{"compound": "NaLi2Br3", "space_group": "Cc", "method": "r²SCAN", "volumetric mass density [g/cc]": 2.82, "decomposition energy (negative if stable) [meV per atom]": 30, "energy of cohesion [eV atom⁻¹]": 3.10}
{"compound": "CsZrAu4", "space_group": "P6/mmm", "method": "r²SCAN", "volumetric mass density [g/cc]": 10.42, "energy of cohesion [eV atom⁻¹]": 3.67, "DOS(EF) [per eV per atom]": 0.555}
{"compound": "trigonal KNb6S8", "space_group": "P-3", "method": "r2SCAN+rVV10", "volumetric mass density [g/cc]": 5.18, "decomposition energy (negative if stable) [meV per atom]": -72, "energy of cohesion [eV atom⁻¹]": 5.79, "DOS(EF) [per eV per atom]": 0.14}
{"compound": "cubic OSc3Zn", "space_group": "Pm-3m", "method": "r²SCAN", "volumetric mass density [g/cc]": 4.37, "decomposition energy (negative if stable) [meV per atom]": -53, "energy of cohesion [eV atom⁻¹]": 4.80, "DOS(EF) [per eV per atom]": 0.42}